Simulation summary

Cl diffusion along the Rh(111)/Ti-terminated TiN(111) coincidence interface, periodic interface cell with 16:13 surface cells, 13.9° between the lattices, TiN strain -0.4% × -0.4% by RPBE (remark: the same calculation in r2SCAN missed its lab check; an idealized interface) -> energy penalty for substitutional occupancy by Cl relative to its most stable state there 0.16 eV, relative stability of the Cl_Rh–V_Rh pair (energy above the most stable Cl state there) 0.00 eV, energy of the Cl interstitial/interstitialcy relative to the lowest-energy Cl configuration there 1.64 eV